{"compound": "PtCu3(100) surface", "space_group": "P2/m", "system": "slab thickness = 8.4 Å", "method": "GGA-PBEsol", "density of states within about 0.2 eV of the Fermi level [states/eV per atom]": 0.466}
{"compound": "Au3Mg2(0001) surface", "space_group": "P-3m1", "system": "slab thickness = 5.6 Å", "method": "r²SCAN", "remark": "doubtful", "density of states within about 0.2 eV of the Fermi level [states/eV per atom]": 0.307}
{"compound": "MnP-type NiSi(001) surface", "space_group": "Pnma", "system": "slab thickness = 11.1 Å", "method": "LDA", "density of states within about 0.2 eV of the Fermi level [states/eV per atom]": 0.379}
{"compound": "HfSiO", "space_group": "P4/nmm", "method": "rev-vdW-DF2", "remark": "doubtful", "density of states within about 0.2 eV of the Fermi level [states/eV per atom]": 0.148}
{"compound": "hcp Ru", "space_group": "P63/mmc", "system": "(0001) surface, 8.6 Å film", "method": "GGA-PBEsol", "density of states within about 0.2 eV of the Fermi level [states/eV per atom]": 1.251}
{"compound": "4H-Ag", "space_group": "P63/mmc", "method": "GGA-PBEsol", "density of states within about 0.2 eV of the Fermi level [states/eV per atom]": 0.273, "mean Fermi velocity [10⁵ m/s]": 13.58}
{"compound": "TiCoCuAl(110) surface", "space_group": "P4mm", "system": "slab thickness = 5.9 Å", "method": "GGA-PBEsol", "density of states within about 0.2 eV of the Fermi level [states/eV per atom]": 0.635}
{"compound": "Ni2GaAl2(11-20) surface", "space_group": "P3m1", "system": "slab thickness = 8.0 Å", "method": "LDA", "remark": "doubtful", "density of states within about 0.2 eV of the Fermi level [states/eV per atom]": 0.450}
{"compound": "HfNb2CN2(001) surface", "space_group": "Immm", "system": "slab thickness = 4.7 Å", "method": "GGA-PBEsol", "density of states within about 0.2 eV of the Fermi level [states/eV per atom]": 0.504}
{"compound": "HfTaSe4", "space_group": "C2/m", "system": "atomically thin sheet, number of layers: 1", "method": "LDA", "density of states within about 0.2 eV of the Fermi level [states/eV per atom]": 0.395}
{"compound": "Ni2In3(0001) surface", "space_group": "P-3m1", "system": "slab thickness = 15.8 Å", "method": "PW91", "density of states within about 0.2 eV of the Fermi level [states/eV per atom]": 0.365}
{"compound": "AuCuIn8(010) surface", "space_group": "C222", "system": "slab thickness = 17.9 Å", "method": "GGA-PBEsol", "remark": "doubtful", "density of states within about 0.2 eV of the Fermi level [states/eV per atom]": 0.385}
{"compound": "Os(10-10) surface", "space_group": "P63/mmc", "system": "slab thickness = 7.1 Å", "method": "rev-vdW-DF2", "density of states within about 0.2 eV of the Fermi level [states/eV per atom]": 1.181}
{"compound": "Fe2Co4Ni(100) surface", "space_group": "C2/m", "system": "slab thickness = 5.0 Å", "method": "GGA-PBEsol", "density of states within about 0.2 eV of the Fermi level [states/eV per atom]": 1.128, "spin polarisation near the Fermi level [%]": -67.65, "largest spin moment on one atom [μB]": 2.578}
{"compound": "Si2GeSn", "space_group": "Cm", "system": "(010) surface, 5.1 Å film", "method": "GGA-PBEsol", "density of states within about 0.2 eV of the Fermi level [states/eV per atom]": 0.467}
{"compound": "LiSr2Ge3(010) surface", "space_group": "Pnnm", "system": "slab thickness = 11.7 Å", "method": "r²SCAN", "density of states within about 0.2 eV of the Fermi level [states/eV per atom]": 0.173}